Computed values

According to r2SCAN meta-GGA, K4FeTe3 (space group P21/m, No. 11) has an energy of formation of -0.97 eV/atom.
According to r2SCAN+rVV10, Bi5Fe3O12 (space group P1, No. 1) has an energy of formation of -1.41 eV/atom.
At the r2SCAN+U+rVV10 level, Bi2CuCoO6 (space group Pnma) shows an energy of formation of -1.16 eV/atom.
At the r2SCAN+rVV10 level, GaNbMoO7 (space group P1, No. 1) shows an energy of formation of -2.38 eV/atom.
At the r2SCAN meta-GGA level, KNaVMoO6 (space group P4/nmm, No. 129) shows an energy of formation of -2.31 eV/atom.
At the r2SCAN+rVV10 level, Zn3O2Se (space group P42/mnm, No. 136) shows an energy of formation of -1.27 eV/atom.
According to r2SCAN meta-GGA, SnGe5Si (space group P-1, No. 2) has an energy of formation of 0.03 eV/atom.
At the r2SCAN+rVV10 level, MgZrTe3 (space group C2/m, No. 12) shows an energy of formation of -1.00 eV/atom.